Calculated properties

Formula; Symmetry; Case; Method; Remark; Highest zone-center phonon [cm-1]
Be₅Pt; No. 216; applied [001]–[110] shear of +2.25%; r2SCAN meta-GGA; without LO-TO splitting; 896